DFT results

According to r2SCAN+rVV10, the band of the bend of OH bonded to Si (mixed with the Si-O stretch of OH bonded to Si; motion of the slab's own bonds; 2 modes per cell) at the reacting site before the step O-H* + HfCp(NMe2)3 → O-Hf(C5H5)(NMe2)2* + HNMe2 on (101) surface of α-cristobalite SiO₂ with 4.9 Q³ silanols/nm² (1.6 nm² supercell) (remark: not checked against measurements) has an out-of-plane IR intensity per cell of 2.2 km/mol.